{"compound": "WIr2O6", "space_group": "P-31m", "method": "r2SCAN+U", "formation energy [eV/atom]": -1.29}
{"compound": "Cr4Ti5GeO18", "space_group": "P-1", "method": "HSEsol", "formation energy [eV/atom]": -2.81}